Computed values

crystal	symmetry	method	remark	result
AgGe2As3	Cc	PET-OMat-S (machine-learned potential)	-	lowest optical phonon at the zone centre (negative if imaginary) 32.24 cm⁻¹
IrPtNiGa	P4/nmm	HISS	doubtful: it relaxed to a cell whose proportions differ from the given one's by over 8%	volume 13.6 Å³ per atom
Nb8Cd	I4/mmm	PBEsol	-	lowest optical phonon at the zone centre (negative if imaginary) 94.89 cm⁻¹
Cs3RbBr4	Im-3m	PET-MAD-S 1.6 (machine-learned potential)	-	shear modulus (Hill average) 9.71 GPa; Young's modulus (Hill average) 23.60 GPa; elastic constant C11 30.89 GPa; elastic constant C12 5.28 GPa; elastic constant C44 8.06 GPa; Poisson's ratio (Hill average) 0.215
Hf2Ge	I4/mcm	HSE06	-	density of states within about 0.2 eV of the Fermi level 0.344 states/eV per atom
Sr$_2$Rh$_4$CuSb$_3$	P$\bar{4}$m2	PBEsol	-	volume 20.5 Å³ per atom
TiMoCN	P4/mmm	PBEsol	-	volume 9.8 Å³ per atom
Hf$_4$Si$_5$Ge$_3$	Cm	optB88-vdW	doubtful: it includes the strain energy of another functional's geometry	formation energy -0.44 eV per atom